Calculated properties

Formula & Space group & Case & Functional & Remark & Result \\
\hline
Al$_7$As$_4$Sb$_3$ & No. 160 & with the lattice vectors of Al$_7$P$_4$Sb$_3$ & DFT-PBEsol & without LO-TO splitting & top zone-centre optical mode 398 cm^-1 \\
LuTa$_2$Ru$_3$ & No. 123 & - & DFT (r2SCAN) & - & formation energy -0.5 eV/atom \\